Simulation summary

With HSE06, we obtain for the (Sn<sub>Hf</sub>–Ta<sub>Hf</sub>) defect complex in monoclinic HfO<sub>2</sub> (No. 14) (lowest-energy structure taken separately for each charge) (remark: not checked against measurements) a lowest principal value of the elastic dipole (positive if it expands the crystal) (charge -1, Fermi level at the valence band top) of 9.4 eV, a middle principal value of the elastic dipole (positive if it expands the crystal) (charge -1, Fermi level at the valence band top) of 13.2 eV and a highest principal value of the elastic dipole (positive if it expands the crystal) (charge -1, Fermi level at the valence band top) of 16.1 eV.